First-principles data

CaPdMnGe2 (1 0 0) surface in I-4m2, tetragonal, 8.3 Å slab; MS0; E_vac − EF 3.99 eV
ScZrRuIn (1 1 0) surface in P4mm, tetragonal, 11.4 Å slab; PBEsol; E_vac − EF 4.17 eV
AgCu6 in Immm, (100) surface, 3.9 Å film; HISS (remark: doubtful); E_vac − EF 4.29 eV
Zr4Zn2S (1 0 0) surface in C2/m, monoclinic, 13.3 Å slab; HSE06; E_vac − EF 3.68 eV
Cu2TiTe3 in P21/m, monoclinic, atomically thin sheet, 1L; rVV10; E_vac − EF 4.48 eV
BaCd, (110) slab, around 9 angstroms thick, outermost barium swapped out for yttrium; LDA; E_vac − EF 3.60 eV
HfWSi, (100) slab, around 10 angstroms thick, outermost hafnium swapped out for tantalum; PBEsol; E_vac − EF 3.73 eV
Co2PtPd in P4/mmm, (110) surface, 5.6 Å film; HSE06 (remark: doubtful: the cells may be in different spin or electronic states, so their differences needn't come from the stated change); E_vac − EF 4.65 eV